Crystal & Symmetry & Case & Theory & Bader charge on In for defect charge state q = 0 [e] & Bader charge on In for defect charge state q = -1 [e] \\
\hline
triclinic Ge4SeS3 & P-1 & In(Ge) defect, ordered compound, not a random alloy, Wyckoff site 2i, 3 × S at d_avg = 2.44 Å & r2SCAN+rVV10 & 0.97 & 0.75 \\